hexagonal Al₃Ni₂Y (space group P6/mmm) | DFT-r2SCAN | ε′(633 nm): -0.02 | ε_2 at 633 nm: 13
La3IrPt (space group C2/m) | DFT-r2SCAN | ε′(633 nm): -0.22 | ε_2 at 633 nm: 11
Cu3Au-type Zn₃Mn | DFT-r2SCAN | ε′(633 nm): -2.2 | ε_2 at 633 nm: 29
La2Ni3Si (space group Fmmm) | DFT-r2SCAN | ε′(633 nm): -9.3 | ε_2 at 633 nm: 20
monoclinic AuPtPd (space group C2/m) | DFT-r2SCAN | ε′(633 nm): -16 | ε_2 at 633 nm: 19
hexagonal AlAuMg (space group P6̄2m) | DFT-r2SCAN | ε′(633 nm): -22 | ε_2 at 633 nm: 14
orthorhombic Rh₄Mo₃ (space group Immm) | DFT-r2SCAN | ε′(633 nm): -8.8 | ε_2 at 633 nm: 42
monoclinic Al₄GaAg (space group P2₁/m) | DFT-r2SCAN | ε′(633 nm): -39 | ε_2 at 633 nm: 27
monoclinic Ir₂LaCa₃ (space group C2/m) | DFT-r2SCAN | ε′(633 nm): -0.51 | ε_2 at 633 nm: 16
orthorhombic Al₃Ni₅ (space group Pbam) | DFT-r2SCAN | ε′(633 nm): -6.6 | ε_2 at 633 nm: 18
Mg3In2Sn3 (space group C2) | DFT-r2SCAN | ε′(633 nm): -31 | ε_2 at 633 nm: 27
triclinic Pd₆Mg₂BAs (space group P1̄) | DFT-r2SCAN | ε′(633 nm): -2.8 | ε_2 at 633 nm: 19
VRuIr2 (space group P4/mmm) | DFT-r2SCAN | ε′(633 nm): 1.1 | ε_2 at 633 nm: 42
AuCu3-type Tl₃Y (space group Pm3̄m) | DFT-r2SCAN | ε′(633 nm): -18 | ε_2 at 633 nm: 19
hexagonal InAu (space group P6₃/mmc) | DFT-r2SCAN | ε′(633 nm): -23 | ε_2 at 633 nm: 21
monoclinic La₆CN₃F₂ (space group C2/m) | DFT-r2SCAN | ε′(633 nm): 0.16 | ε_2 at 633 nm: 3.3